Q: What does HSE06 give for Mo4WRu in P4/mmm (on the lattice of Ta4WRu)?
A: The density of states N(E) averaged over approximately E_F ± 0.2 eV is 0.676 states/eV per atom.

Task: estimate the PBEsol result for hexagonal nickel nitride in P-6m2, hexagonal (on the lattice of Mn3N).
Answer: density of states N(E) averaged over approximately E_F ± 0.2 eV 0.842 states/eV per atom, mean Fermi speed 2.180 10⁵ m/s, near-E_F spin polarization -37.87 % and largest atomic spin magnetic moment 0.507 Bohr magnetons

Task: estimate the mBEEF result for tetragonal Co1 Ni2 in I4/mmm, tetragonal (+1% biaxial strain in the (001) plane, other dimensions held).
Answer: density of states N(E) averaged over approximately E_F ± 0.2 eV 0.746 states/eV per atom, mean Fermi speed 3.989 10⁵ m/s, near-E_F spin polarization -58.89 %, largest atomic spin magnetic moment 1.933 Bohr magnetons, E_strain 3.225 meV/atom and mean in-plane stress σ_∥ (positive = tensile) 4.580 GPa

Q: What does WC give for tetragonal Co1 Hf1 Mn1 Ti1 in P4mm, tetragonal?
A: The density of states N(E) averaged over approximately E_F ± 0.2 eV is 0.566 states/eV per atom and the mean Fermi speed is 2.749 10⁵ m/s.

Q: What does PBEsol give for tetragonal Co1 Mo1 Pt2 in P4/mmm, tetragonal?
A: The density of states N(E) averaged over approximately E_F ± 0.2 eV is 1.071 states/eV per atom, the mean Fermi speed is 3.252 10⁵ m/s, the near-E_F spin polarization is -54.35 %, the largest atomic spin magnetic moment is 1.895 Bohr magnetons, the Voigt-Reuss-Hill Poisson ratio ν_VRH is 0.272 and the longitudinal sound speed in the polycrystalline material is 5.349 km/s.

Task: estimate the HSE06 result for tetragonal As2 Sc3 Zr1 in P-4m2, tetragonal.
Answer: density of states N(E) averaged over approximately E_F ± 0.2 eV 0.520 states/eV per atom

Q: What does optB86b-vdW give for trigonal Hf3 Pt1 Zn2 in P-3m1, trigonal?
A: The density of states N(E) averaged over approximately E_F ± 0.2 eV is 0.878 states/eV per atom.

Q: What does optB88-vdW give for tetragonal Sn2 Zn1 Zr1 in P4/mmm, tetragonal (on the lattice of ZrZnAl2)?
A: The density of states N(E) averaged over approximately E_F ± 0.2 eV is 0.461 states/eV per atom and the mean Fermi speed is 6.991 10⁵ m/s.

Q: What does MS2 give for orthorhombic C3 Ta2 Ti1 in Immm, orthorhombic?
A: The density of states N(E) averaged over approximately E_F ± 0.2 eV is 0.292 states/eV per atom.

Q: What does rSCAN give for tetragonal Al1 Cu1 in P4/mmm, tetragonal?
A: The density of states N(E) averaged over approximately E_F ± 0.2 eV is 0.280 states/eV per atom and the mean Fermi speed is 9.087 10⁵ m/s.

Task: estimate the vdW-DF-cx result for Ag5Sn in P-62m (-1% biaxial strain in the (0001) plane).
Answer: density of states N(E) averaged over approximately E_F ± 0.2 eV 0.310 states/eV per atom

Q: What does PBEsol give for tetragonal Cu4 Pt5 in I4/mmm, tetragonal?
A: The density of states N(E) averaged over approximately E_F ± 0.2 eV is 0.942 states/eV per atom, the G_VRH is 66.46 GPa, the E_Hill is 182.0 GPa, the second-order elastic constant C11 is 363.5 GPa, the second-order elastic constant C12 is 150.2 GPa and the second-order elastic constant C13 is 198.5 GPa.

Q: What does r2SCAN+SOC give for Au3In in Pmmn?
A: The density of states N(E) averaged over approximately E_F ± 0.2 eV is 0.295 states/eV per atom.

Task: estimate the r²SCAN result for cubic Co2 Ga1 Ge1 in Fm-3m, cubic (+3% biaxial strain in the (001) plane).
Answer: density of states N(E) averaged over approximately E_F ± 0.2 eV 0.332 states/eV per atom, mean Fermi speed 5.983 10⁵ m/s, near-E_F spin polarization 16.25 %, largest atomic spin magnetic moment 0.845 Bohr magnetons, E_strain 17.09 meV/atom and mean in-plane stress σ_∥ (positive = tensile) 7.588 GPa

Q: What does vdW-DF3-opt1 give for trigonal Au1 Co1 Cu1 Sn1 in P3m1, trigonal (at 10 GPa)?
A: The density of states N(E) averaged over approximately E_F ± 0.2 eV is 0.594 states/eV per atom and the mean Fermi speed is 3.736 10⁵ m/s.

Q: What does r²SCAN give for orthorhombic Ag1 Au1 In1 Pd1 in Pmmm, orthorhombic?
A: The density of states N(E) averaged over approximately E_F ± 0.2 eV is 0.372 states/eV per atom and the mean Fermi speed is 8.133 10⁵ m/s.